According to LDA, In₃Ga₂P₄Sb [#8] (sheared by +1.5% between the [100] and [010] axes) has a strain energy per atom of 0.497 meV atom⁻¹ and a shear stress τ of 0.438 GPa.
According to PET-MAD-S 1.6 (machine-learned potential), Rb₂NaInF₆ [#87] (+3.6% equibiaxial strain in (110)) (remark: doubtful) has a strain energy per atom of 10.49 meV atom⁻¹ and an average in-plane stress (σxx + σyy)/2 (tensile > 0) of 2.567 GPa.
According to r2SCAN+D3(BJ), ZrSiO4 [I41/amd] (+3% biaxial strain in the (110) plane) has a strain energy per atom of 19.41 meV atom⁻¹ and an average in-plane stress (σxx + σyy)/2 (tensile > 0) of 9.346 GPa.
According to HSEsol, Mn₂AlB₂ MAB phase (+1% equibiaxial strain in (001)) has a strain energy per atom of 3.405 meV atom⁻¹ and an average in-plane stress (σxx + σyy)/2 (tensile > 0) of 6.186 GPa.
At the optB88-vdW level, rhombohedral Sb2Te3 [R-3m] (-0.8% uniaxial strain along [1-100]) shows a strain energy per atom of 0.328 meV atom⁻¹ and a uniaxial stress (+ tensile, − compressive) of -0.389 GPa.
At the PBEsol level, Mg₂Zn₂S₃Se [#6] ([010] axis strained by +1.6%, remaining dimensions unchanged) shows a strain energy per atom of 1.642 meV atom⁻¹ and a uniaxial stress (+ tensile, − compressive) of 1.502 GPa.
According to PBEsol, CaO [#194] (+0.75% equibiaxial strain in (0001)) has a strain energy per atom of 1.276 meV atom⁻¹ and an average in-plane stress (σxx + σyy)/2 (tensile > 0) of 1.998 GPa.
At the PBEsol level, Ag₂HgBr₂I₂ [#1] (biaxially strained by +1.5% in the (010) plane, cell otherwise fixed) shows a strain energy per atom of 1.479 meV atom⁻¹ and an average in-plane stress (σxx + σyy)/2 (tensile > 0) of 0.450 GPa.
According to PET-OMat-S (machine-learned potential), sinoite (Si₂N₂O) (sheared by +2.25% between the [001] and [100] axes) has a strain energy per atom of 1.107 meV atom⁻¹ and a shear stress τ of 1.308 GPa.
At the PET-OMat-S+D3(BJ) (machine-learned potential) level, K2TlVSe4 [I-42m] (+2% uniaxial strain along [001], other dimensions held) shows a strain energy per atom of 1.886 meV atom⁻¹ and a uniaxial stress (+ tensile, − compressive) of 0.997 GPa.
At the r2SCAN+D3(BJ)-ATM level, HfTiSi2S8 [I-4m2] (-2.25% uniaxial strain along [100]) shows a strain energy per atom of 4.644 meV atom⁻¹ and a uniaxial stress (+ tensile, − compressive) of -3.438 GPa.
According to PET-OMat-S (machine-learned potential), Fe₂CoIr₆ [#162] (+3% equibiaxial strain in (0001)) has a strain energy per atom of 41.92 meV atom⁻¹ and an average in-plane stress (σxx + σyy)/2 (tensile > 0) of 15.51 GPa.
According to PBEsol, ScAlN₂ [#160] (+2% equibiaxial strain in (0001)) has a strain energy per atom of 9.446 meV atom⁻¹ and an average in-plane stress (σxx + σyy)/2 (tensile > 0) of 6.088 GPa.
According to r2SCAN, MnCoZn₄ [#123] (-2% strain applied along the [100] axis) (remark: doubtful) has a strain energy per atom of 1.058 meV atom⁻¹ and a uniaxial stress (+ tensile, − compressive) of -1.082 GPa.
According to PBEsol, tetragonal zircon BiVO4 [I41/amd] (+1.6% uniaxial strain along [100]) has a strain energy per atom of 1.798 meV atom⁻¹ and a uniaxial stress (+ tensile, − compressive) of 2.450 GPa.
According to PET-OMAD-S (machine-learned potential), D022 Pd₃In (biaxially strained by +2% in the (110) plane, cell otherwise fixed) has a strain energy per atom of 12.88 meV atom⁻¹ and an average in-plane stress (σxx + σyy)/2 (tensile > 0) of 6.270 GPa.
At the r2SCAN level, InBN₂ [#115] (-1.5% equibiaxial strain in (110)) shows a strain energy per atom of 5.681 meV atom⁻¹ and an average in-plane stress (σxx + σyy)/2 (tensile > 0) of -5.904 GPa.
At the GFN1-xTB (tight binding) level, β-Si₃N₄ [#176] (-1.5% strain applied along the [112̄0] axis) shows a strain energy per atom of 1.825 meV atom⁻¹ and a uniaxial stress (+ tensile, − compressive) of -3.416 GPa.
According to PET-OMat-S (machine-learned potential), ScNbCo₄ [#216] (+1% equibiaxial strain in (110)) has a strain energy per atom of 2.340 meV atom⁻¹ and an average in-plane stress (σxx + σyy)/2 (tensile > 0) of 2.798 GPa.
According to optPBE-vdW, Ga2Te3 [I41md] (-1.5% biaxial strain in the (001) plane) has a strain energy per atom of 2.995 meV atom⁻¹ and an average in-plane stress (σxx + σyy)/2 (tensile > 0) of -0.854 GPa.
According to PET-OMAD-S (machine-learned potential), Nb8Ni3Ru [C2/m] (-3% biaxial strain in the (001) plane, other dimensions held) has a strain energy per atom of 34.84 meV atom⁻¹ and an average in-plane stress (σxx + σyy)/2 (tensile > 0) of -12.97 GPa.
At the LDA level, YSc₂InN₄ [#123] (-1% equibiaxial strain in (001)) shows a strain energy per atom of 3.483 meV atom⁻¹ and an average in-plane stress (σxx + σyy)/2 (tensile > 0) of -4.515 GPa.
At the r2SCAN+rVV10+SOC level, ZrPtS₃Te [#156] (-1% equibiaxial strain in (0001)) shows a strain energy per atom of 2.406 meV atom⁻¹ and an average in-plane stress (σxx + σyy)/2 (tensile > 0) of -1.630 GPa.
At the WC level, MgCd₃S₃Se [#156] (-2.4% equibiaxial strain in (0001)) shows a strain energy per atom of 7.999 meV atom⁻¹ and an average in-plane stress (σxx + σyy)/2 (tensile > 0) of -2.137 GPa.
At the PBEsol level, AlN [F-43m] (+2.4% shear strain between [001] and [110]) shows a strain energy per atom of 3.372 meV atom⁻¹ and a shear stress τ of 4.293 GPa.
At the vdW-DF level, MgTe [#166] (-2% strain applied along the [112̄0] axis) shows a strain energy per atom of 1.486 meV atom⁻¹ and a uniaxial stress (+ tensile, − compressive) of -0.688 GPa.
At the optB88-vdW level, LiO [#189] ([11̄00] axis strained by +3%, remaining dimensions unchanged) shows a strain energy per atom of 3.696 meV atom⁻¹ and a uniaxial stress (+ tensile, − compressive) of 4.641 GPa.
According to LDA, TiPtSi [#216] (+3% equibiaxial strain in (110)) has a strain energy per atom of 26.08 meV atom⁻¹ and an average in-plane stress (σxx + σyy)/2 (tensile > 0) of 8.443 GPa.
According to PBEsol, Ca₄MgTe₅ [#71] (+1% equibiaxial strain in (001)) has a strain energy per atom of 1.533 meV atom⁻¹ and an average in-plane stress (σxx + σyy)/2 (tensile > 0) of 0.805 GPa.
According to SevenNet-0 (machine-learned potential), Y₅SbP₄ [#71] (sheared by +6.75% between the [010] and [001] axes) has a strain energy per atom of 7.880 meV atom⁻¹ and a shear stress τ of 1.554 GPa.
According to PBEsol, CuHg₂InSe₄ [#82] (+1% equibiaxial strain in (001)) has a strain energy per atom of 0.772 meV atom⁻¹ and an average in-plane stress (σxx + σyy)/2 (tensile > 0) of 0.477 GPa.
At the LAK level, PbGe₈Si₃ [#156] (sheared by +2.25% between the [11̄00] and [112̄0] axes) shows a strain energy per atom of 2.041 meV atom⁻¹ and a shear stress τ of 1.169 GPa.